[DFT-r2SCAN] SrNi3As2 in C2/m, monoclinic: EFG tensor eigenvalue V_zz for Sr = -2.52 ×10²¹ V/m², electric field gradient asymmetry η at the strontium nucleus = 0.04, unsigned quadrupole coupling constant (QCC) of Sr = 18.6 MHz, Sr NQR frequency ν_NQR (highest line) = 3.10 MHz
[DFT-r2SCAN] Bi2ScRhO6 in P21/c, monoclinic: Bi 6s PDOS per atom integrated over occupied states = 1.8, normalized first moment of the occupied Bi 6s projected density of states about the VBM = -9.22 eV, Bi 6p PDOS per atom integrated over occupied states = 1.3, normalized first moment of the occupied Bi 6p projected density of states about the VBM = -4.87 eV, Sc 3d PDOS per atom integrated over occupied states = 1.2, normalized first moment of the occupied Sc 3d projected density of states about the VBM = -4.29 eV